Computed values

optB88-vdW//rev-vdW-DF2 predicts that the loss of one I atom from adsorbed AlBrI$_{3}$ to the Al/Sc-terminated Al$_{3}$Sc(111) surface, leaving AlBrI$_{2}$* and I* (remark: this method puts whole depositions too far uphill) has a reaction energy at infinite separation of the adsorbed species of -0.82 eV.
r2SCAN+rVV10 predicts that a shorted capacitor of polar (Pca21) Hf0.5Zr0.5O2 (111) between Pt(111) electrodes (6 cation planes thick, ordered alloy, fcc Pt strained to fit the film, abrupt single-domain model, polarization counted from cubic fluorite, at the interface that the polarization points away from) (remark: not checked against measurements; an electrode reconstructed) has an areal density of contacts between oxygen in the film and platinum in the electrode of 6.6 per nm², a smallest interatomic separation between film-side O and electrode-side Pt of 2.02 Å, an average O–Pt contact length (O in the film, Pt in the electrode) of 2.10 Å, an areal density of contacts between hafnium in the film and platinum in the electrode of 15.5 per nm², a smallest interatomic separation between film-side Hf and electrode-side Pt of 3.05 Å and an average Hf–Pt contact length (Hf in the film, Pt in the electrode) of 3.49 Å.
DD-r2SCAN gives an Al$_{\mathrm{Zn}}$-V$_{\mathrm{Zn}}$ pair in indium gallium zinc oxide (InGaZnO$_{4}$) (P2/m, monoclinic) (cation-ordered phase, lowest-total-energy configuration at each defect charge) (remark: not checked against measurements) an Ω$_{rel}$ for q = -1 with E$_{F}$ at the valence-band maximum of -6.9 Å³, a relaxation volume in charge state -1 with the Fermi level at the conduction band minimum of -10.6 Å³, a dE_f/dε_∥ ((001) biaxial strain, tension positive, charge state -1, E$_{F}$ = E$_{VBM}$) of 1 meV/% and a dE^f/dε under [100] uniaxial tension, charge state -1, E$_{F}$ = E$_{V}$ of 10 meV/%.
scalar-relativistic CCSD(T) predicts that an isolated pair of neutral Kr and Xe atoms (lowest electronic state found, relative to the separate atoms) (remark: the same calculation in r2SCAN missed its lab check on noble gases' repulsion below 80 eV) has a two-body interaction energy at 1.1 Å separation of 181.4 eV, a two-body interaction energy at 1.2 Å separation of 128.9 eV, a two-body interaction energy at 1.3 Å separation of 92.32 eV, a two-body interaction energy at 1.4 Å separation of 66.69 eV, a two-body interaction energy at 1.5 Å separation of 49.04 eV and a two-body interaction energy at 1.6 Å separation of 36.83 eV.